| formula | symmetry | method | energy of mixing from In3AlP3Sb and In3AlAs3Sb in the Amm2 structure [meV/atom] |
|---|---|---|---|
| In3AlAsP2Sb | Ima2 | DFT (LDA) | 2.203 |